{"compound": "monoclinic BiCa2LiSe4", "space_group": "P2/m", "method": "r²SCAN+rVV10 shifted to the HSE06 gap", "calculated energy difference ΔE (absorption onset minus band gap) [eV]": 0.16, "direct optical absorption onset E_onset at 10 μm⁻¹ [eV]": 2.97, "coefficient of direct absorption for 589 nm light [per μm]": 0.00, "ideal solar cell efficiency for a 0.5 μm thick absorber with direct absorption only [%]": 13.2}
{"compound": "orthorhombic PdRhFe6", "space_group": "Cmmm", "method": "r2SCAN", "mean imaginary part of the interband dielectric function from 800 to 2500 nm": 42}
{"compound": "orthorhombic Sn2CaTe4", "space_group": "Cmcm", "system": "119Sn Mössbauer spectroscopy", "method": "r²SCAN+rVV10", "isomer shift (IS) at the Sn site relative to CaSnO3 or SnO2 [mm/s]": 3.10, "QS(Sn) [mm/s]": 0.97, "EFG tensor eigenvalue V_zz for Sn [×10²¹ V/m²]": -11.7, "asymmetry parameter η of the Sn EFG tensor": 0.06}
{"compound": "Ba2SrCaSe4", "space_group": "P2/m", "method": "r²SCAN+rVV10", "shear modulus of elasticity [GPa]": 27.2, "E [GPa]": 67.8, "transverse contraction ratio": 0.25, "ρ [g/cm³]": 4.67, "bulk modulus B [GPa]": 44.7, "universal anisotropy index (5G_V/G_R + K_V/K_R − 6)": 0.80}
{"compound": "monoclinic Mo2Er5O12", "space_group": "C2", "method": "HSE06", "remark": "4f levels left out", "calculated electronic band gap [eV]": 1.5}
{"compound": "orthorhombic MoTi3C3", "space_group": "Cmcm", "method": "r2SCAN", "ħω_p [eV]": 2.94, "square root of the mean-square Fermi velocity [×10⁵ m/s]": 3.64, "resistivity–mean free path product (ρλ) [×10⁻¹⁶ Ω m²]": 21.9, "lowest Drude plasma frequency [eV]": 2.64, "ħω_p (max) [eV]": 3.32, "best-axis ρλ [×10⁻¹⁶ Ω m²]": 17.9}
{"compound": "orthorhombic MnBeKTe3", "space_group": "Cmcm", "method": "r²SCAN+rVV10", "closest Be–Te contact distance [Å]": 2.44, "closest Mn–Te contact distance [Å]": 2.81, "closest K–Te contact distance [Å]": 3.51}
{"compound": "monoclinic In2Rb2Sb2O", "space_group": "C2/m", "method": "r²SCAN+rVV10", "calculated electronic band gap [eV]": 0.9}
{"compound": "tetragonal Ga3RhYGe", "space_group": "I4mm", "method": "r2SCAN", "Ga 4p PDOS per atom integrated over occupied states": 2.0, "centre of gravity of the occupied Ga 4p states with respect to the Fermi energy [eV]": -3.83, "Ge 4s PDOS per atom integrated over occupied states": 1.3, "centre of gravity of the occupied Ge 4s states with respect to the Fermi energy [eV]": -8.75, "Ge 4p PDOS per atom integrated over occupied states": 2.8, "centre of gravity of the occupied Ge 4p states with respect to the Fermi energy [eV]": -3.25}
{"compound": "K4Na2AsP", "space_group": "P-6m2", "method": "r²SCAN+rVV10 shifted to the HSE06 gap", "n_o(589 nm)": 2.95, "refractive index n in the crystallographic c direction at λ = 589 nm": 3.06}
{"compound": "monoclinic C6H3ClN2O5", "space_group": "P21", "method": "r²SCAN+rVV10", "CBM effective mass [m_0]": 4.50}
{"compound": "tetragonal scheelite NbLuO4", "method": "r²SCAN shifted to the HSE06 gap", "n_o(589 nm)": 2.20, "refractive index n in the crystallographic c direction at λ = 589 nm": 2.10}
{"compound": "cubic Ag3GeO4", "space_group": "P-43n", "method": "r2SCAN", "O 2p PDOS per atom integrated over occupied states": 5.0, "centre of gravity of the occupied O 2p states with respect to the Fermi energy [eV]": -3.90}
{"compound": "tetragonal Al2Cu2Sr", "space_group": "I4/mmm", "method": "r2SCAN", "CIE 1976 lightness": 86, "CIELAB a*": -1, "colour coordinate b*": 8, "CIELAB chroma C*": 8}
{"compound": "monoclinic Ga3Ta2", "space_group": "C2/m", "method": "r2SCAN", "DOS at the Fermi level [per eV per atom]": 0.38}
{"compound": "hexagonal In2CuMg3Gd3", "space_group": "P-62m", "method": "r2SCAN", "DOS at the Fermi level [per eV per atom]": 0.47}